According to r2SCAN meta-GGA, a Zn atom (bonded to 4 O; 3.46 Å from the defect) at an O vacancy (charge +2; the missing O was bonded to 1 In and 2 Ga; nearest metals Ga at 1.9 Å, Ga at 2.0 Å, In at 2.6 Å, In at 3.0 Å and Zn at 3.5 Å) in underdense amorphous InGaZnO₄ of density 5.24 g/cm³ (remark: not checked against measurements; a learned potential made the glass; without the cell's charged background, about 0.2 eV higher per unit of positive charge; with the core hole its sign may differ) has an initial-state Zn 1s binding-energy shift (relative to its element's mean in the defect-free film) of 0.49 eV and an initial-state Zn 1s binding-energy shift (relative to the same atom without the defect) of 0.60 eV.
According to r2SCAN meta-GGA, a Zn atom (bonded to 5 O; 3.12 Å from the defect) at interstitial H (charge -1; as H on metal; nearest metals Zn at 1.6 Å, In at 2.1 Å, Zn at 2.6 Å, Zn at 2.7 Å and Zn at 3.1 Å) in amorphous 3:1:2 indium-gallium-zinc oxide (remark: not checked against measurements; a learned potential made the glass; usually not the lowest form at this charge; without the cell's charged background, about 0.2 eV higher per unit of positive charge; with the core hole its sign may differ) has an initial-state Zn 1s binding-energy shift (relative to its element's mean in the defect-free film) of -0.03 eV and an initial-state Zn 1s binding-energy shift (relative to the same atom without the defect) of 0.14 eV.
According to r2SCAN meta-GGA, a Zn atom (bonded to 4 O; 3.79 Å from the defect) at interstitial H (charge -1; as a hydroxyl; nearest metals In at 2.6 Å, In at 2.7 Å, In at 2.7 Å, Zn at 2.8 Å and Ga at 2.9 Å) in amorphous 5:1:6 indium-gallium-zinc oxide (remark: not checked against measurements; a learned potential made the glass; metals trap two of the electrons, and in HSE06 such forms are almost never as stable as charge +1; includes a lasting rearrangement of the glass; without the cell's charged background, about 0.2 eV higher per unit of positive charge; with the core hole its sign may differ) has an initial-state Zn 1s binding-energy shift (relative to its element's mean in the defect-free film) of 0.23 eV and an initial-state Zn 1s binding-energy shift (relative to the same atom without the defect) of -0.02 eV.
At the r2SCAN meta-GGA level, a Zn atom (neighbours O at 1.90, 1.90, 2.04 and 2.19 Å; nearest metal Ga at 2.82 Å; 2.99 Å from the defect) at interstitial H (charge +1; as a hydroxyl; nearest metals Zn at 2.5 Å, Zn at 2.5 Å, In at 2.7 Å, Ga at 2.9 Å and Zn at 3.0 Å) in amorphous In-Ga-Zn oxide (In:Ga:Zn = 1:3:6) (remark: not checked against measurements; a learned potential made the glass; the structure isn't a minimum in HSE06; without the cell's charged background, about 0.2 eV higher per unit of positive charge; with the core hole its sign may differ) shows an initial-state Zn 1s binding-energy shift (relative to its element's mean in the defect-free film) of 0.39 eV and an initial-state Zn 1s binding-energy shift (relative to the same atom without the defect) of 0.36 eV.
According to r2SCAN meta-GGA, a Zn atom (bonded to 4 O; 2.98 Å from the defect) at an O vacancy holding two H (charge 0; as two H on metals; the missing O was bonded to 3 In and 1 Zn; nearest metals In at 2.1 Å, Zn at 2.1 Å, In at 2.2 Å, In at 2.6 Å and Zn at 2.9 Å) in amorphous indium zinc oxide with an atomic In:Zn ratio of 1:3 (remark: not checked against measurements; a learned potential made the glass; with the core hole its sign may differ) has an initial-state Zn 1s binding-energy shift (relative to its element's mean in the defect-free film) of 0.04 eV and an initial-state Zn 1s binding-energy shift (relative to the same atom without the defect) of -0.09 eV.
According to r2SCAN meta-GGA, a Zn atom (bonded to 5 O; 3.35 Å from the defect) at an O vacancy holding one H (charge -1; as H on metal; the missing O was bonded to 1 Ga and 2 Zn; nearest metals Zn at 1.8 Å, Zn at 2.1 Å, Zn at 2.7 Å, Zn at 2.7 Å and Ga at 2.9 Å) in amorphous gallium zinc oxide with an atomic Ga:Zn ratio of 1:5 (remark: not checked against measurements; a learned potential made the glass; metals trap two of the electrons, and in HSE06 such forms are almost never as stable as charge +1; without the cell's charged background, about 0.2 eV higher per unit of positive charge; with the core hole its sign may differ) has an initial-state Zn 1s binding-energy shift (relative to its element's mean in the defect-free film) of -0.21 eV and an initial-state Zn 1s binding-energy shift (relative to the same atom without the defect) of 0.05 eV.
At the r2SCAN meta-GGA level, a Zn atom (bonded to 4 O and 2 H; to 4 O without the defect; 1.79 Å from the defect) at an O vacancy holding two H (charge 0; as two H on metals; the missing O was bonded to 2 Ga and 1 Zn; nearest metals Zn at 1.9 Å, Ga at 1.9 Å, Ga at 2.1 Å, Ga at 3.0 Å and Ga at 3.1 Å) in amorphous 1:1:4 indium-gallium-zinc oxide (remark: not checked against measurements; a learned potential made the glass; includes a lasting rearrangement of the glass; with the core hole its sign may differ) shows an initial-state Zn 1s binding-energy shift (relative to its element's mean in the defect-free film) of 0.47 eV and an initial-state Zn 1s binding-energy shift (relative to the same atom without the defect) of 0.40 eV.
At the r2SCAN meta-GGA level, a Zn atom (bonded to 4 O; 3.00 Å from the defect) at an O vacancy (charge 0; the missing O was bonded to 3 In; nearest metals In at 1.8 Å, In at 1.9 Å, In at 2.7 Å, Zn at 3.0 Å and Zn at 3.3 Å) in amorphous indium zinc oxide with an atomic In:Zn ratio of 1:1 (remark: not checked against measurements; a learned potential made the glass; with the core hole its sign may differ) shows an initial-state Zn 1s binding-energy shift (relative to its element's mean in the defect-free film) of 0.28 eV and an initial-state Zn 1s binding-energy shift (relative to the same atom without the defect) of 0.02 eV.
According to r2SCAN meta-GGA, a Zn atom (bonded to 5 O; to 4 O without the defect; 3.62 Å from the defect) at an O vacancy holding one H (charge +1; as H on metal; the missing O was bonded to 4 Zn; nearest metals Zn at 2.0 Å, Zn at 2.1 Å, Zn at 2.2 Å, Zn at 2.6 Å and Zn at 3.6 Å) in amorphous indium zinc oxide with an atomic In:Zn ratio of 1:5 (remark: not checked against measurements; a learned potential made the glass; includes a lasting rearrangement of the glass; without the cell's charged background, about 0.2 eV higher per unit of positive charge; with the core hole its sign may differ) has an initial-state Zn 1s binding-energy shift (relative to its element's mean in the defect-free film) of -0.04 eV and an initial-state Zn 1s binding-energy shift (relative to the same atom without the defect) of -0.31 eV.
At the r2SCAN meta-GGA level, a Zn atom (bonded to 4 O; 3.86 Å from the defect) at interstitial H (charge -1; as H on metal; nearest metals Zn at 1.7 Å, Zn at 1.8 Å, In at 2.1 Å, In at 3.1 Å and In at 3.3 Å) in amorphous 2:1:1 indium-gallium-zinc oxide (remark: not checked against measurements; a learned potential made the glass; usually not the lowest form at this charge; without the cell's charged background, about 0.2 eV higher per unit of positive charge; with the core hole its sign may differ) shows an initial-state Zn 1s binding-energy shift (relative to its element's mean in the defect-free film) of 0.20 eV and an initial-state Zn 1s binding-energy shift (relative to the same atom without the defect) of -0.12 eV.
At the r2SCAN meta-GGA level, a Zn atom (bonded to 4 O; 3.64 Å from the defect) at an O vacancy holding two H (charge 0; as two H on metals; the missing O was bonded to 1 In, 1 Ga and 2 Zn; nearest metals In at 1.9 Å, Zn at 2.4 Å, Zn at 2.4 Å, Ga at 2.7 Å and Zn at 3.4 Å) in amorphous 1:1:2 indium-gallium-zinc oxide (remark: not checked against measurements; a learned potential made the glass; includes a lasting rearrangement of the glass; with the core hole its sign may differ) shows an initial-state Zn 1s binding-energy shift (relative to its element's mean in the defect-free film) of -0.21 eV and an initial-state Zn 1s binding-energy shift (relative to the same atom without the defect) of -0.13 eV.
At the r2SCAN meta-GGA level, a Zn atom (neighbours O at 1.91, 1.92, 2.01 and 2.04 Å; nearest metal Zn at 2.73 Å; 3.79 Å from the defect) at interstitial H (charge +1; as a hydroxyl; nearest metals Ga at 2.4 Å, Ga at 2.5 Å, Zn at 2.8 Å, Zn at 2.9 Å and Zn at 3.3 Å) in amorphous gallium zinc oxide with an atomic Ga:Zn ratio of 2:1 (remark: not checked against measurements; a learned potential made the glass; includes a lasting rearrangement of the glass; without the cell's charged background, about 0.2 eV higher per unit of positive charge; with the core hole its sign may differ) shows an initial-state Zn 1s binding-energy shift (relative to its element's mean in the defect-free film) of -0.03 eV and an initial-state Zn 1s binding-energy shift (relative to the same atom without the defect) of 0.40 eV.